First-principles data

- Ag_5 on Ru(0001)-(2×2)-O (0.25 ML, hcp sites), adsorption only, no surface reaction: r²SCAN+rVV10 (remark: this method missed its lab check; a larger cell may hold a lower, longer shape; the slab's magnetism may be an artefact) energy of the heaped or upright form less the flat-lying form 0.42 eV
- InGaZnO4 quenched into the amorphous state at 270 K ps⁻¹, Zn atom (bonded to 3 O; to 4 O without the defect; 2.47 Å from the defect) at an O vacancy (charge 0; the missing O was bonded to 1 In, 1 Ga and 2 Zn; nearest metals Zn at 1.8 Å, Ga at 1.9 Å, In at 2.0 Å, Zn at 2.5 Å and Zn at 3.7 Å): HSE06 on r²SCAN geometries (remark: such values missed their lab check; a learned potential made the glass) quadrupole coupling C_Q of ⁶⁷Zn 43.4 MHz